First-principles data

| Formula | Space group | System | Functional | Remark | Result | lab value |
|---|---|---|---|---|---|---|
| La2LiCuZn4 | Amm2, No. 38 | - | PET-MAD-S 1.6 (machine-learned potential) | without LO-TO splitting | highest zone-center phonon frequency 385 cm-1 | - |
| CaMg2P2O8 | P-3, No. 147 | - | GGA-PBEsol | - | elastic constant C33 127.4 GPa; elastic constant C44 26.76 GPa; Poisson's ratio (Hill average) 0.344; longitudinal speed of sound in a polycrystal 6.976 km/s; transverse speed of sound in a polycrystal 3.406 km/s; elastic Debye temperature 479.6 K | - |
| B2NP | P-4m2 | +2.4% biaxial strain in the (001) plane | GFN1-xTB (tight binding) | - | volume 9.2 Å³/atom | - |
| Ca2CoNiIn4 | Amm2, No. 38 | - | GGA-PBEsol | - | lowest optical phonon at the zone centre (negative if imaginary) 78.08 cm⁻¹ | - |
| TiNb | Fd-3m, No. 227 | - | HSE06 | - | formation energy 0.10 eV/atom | - |
| Ga3AlAsSb3 | Pmm2, No. 25 | - | HLE17 | - | calculated smallest direct gap 0.290 eV | - |
| ScTa3Zr2 | P-62m, No. 189 | constrained to the ScHf3Zr2 lattice | HSE06 | - | calculated band gap 0.00 eV | - |
| V3WSi2C2 | P3m1, No. 156 | constrained to the V3WAl2C2 lattice | r²SCAN | - | phonon-limited resistivity at 300 K 72.7 μΩ cm | - |
| Al2Ga2TeSe2S | Pm, No. 6 | - | HSE06+D3(BJ) | - | calculated band gap 1.62 eV | - |
| Mo4RhPt3 | Amm2 | - | PET-OMat-S (machine-learned potential) | - | bulk modulus 260 GPa | - |
| 2-MnP4 | P-1 | +2% biaxial strain in the (010) plane | rev-vdW-DF2 | - | calculated band gap 0.47 eV | unstrained MnP4 (monoclinic 8-layer (8L), C2/c): band gap = 0.28 eV (single crystal, thermal gap, twice the resistivity activation energy, resistivity vs temperature) |
| cubic perovskite SrFeO3 | - | [001] axis strained uniaxially by +3% | MACE-MPA-0 (machine-learned potential) | - | energy relative to the unstrained cell 5.724 meV/atom; uniaxial stress, positive in tension 4.919 GPa | - |
| Ti4C2GeCd | P-6m2, No. 187 | - | SevenNet-l3i5 (machine-learned potential) | without LO-TO splitting | highest zone-center phonon frequency 555 cm-1 | - |
| BaSrPdGa | R3m | at 6 GPa | vdW-DF | - | density of states within about 0.2 eV of the Fermi level 0.782 states/eV per atom; mean Fermi velocity 3.245 10⁵ m/s | - |
| RbH | R3m, No. 160 | - | r²SCAN | - | lowest optical phonon at the zone centre (negative if imaginary) 47.27 cm⁻¹; mean electronic relative permittivity 2.655; long-wavelength refractive index (mean over directions) 1.630; birefringence (extraordinary less ordinary index) 0.013 | - |
| Bi7Sb | R3m, No. 160 | - | GGA-PBEsol | - | highest zone-centre vibration of the computed cell 115.4 cm⁻¹; energy of mixing from Bi and Sb in the R-3m structure 2.340 meV/atom | - |